Calculated properties

Crystal  Symmetry  Method  N(E) within ~0.2 eV of EF [states/eV per atom]
TiWN2  #156  HSEsol  0.446